Computed values

r2SCAN molecular dynamics run on initially adsorbate-free Al(110) slab with F added at an areal density of 8.9 nm⁻², recoil ejection of AlF from the surface, AlF with its shared ligands kicked outward normal to the surface, its Al bonded to 7 surface Al atoms and its F atoms making 1 bonds to surface Al, Al 4.31 Å under the uppermost atom, 0.90 nm², 0 K, one run at 6.032 eV recoil finished: Δz(AlF, t = 592.42 fs) = 6.53 Å, Δz(AlF, t = 621.84 fs) = 7.01 Å